Computed values

We ran r2SCAN+U on Fe5K17O16 [Cm] and found that its mean electron effective mass is 0.57 electron masses.
We ran DFT-r2SCAN on ordered Ba1.5Ca0.5Ge [Ibam] and found that its mean electron effective mass is 0.21 electron masses.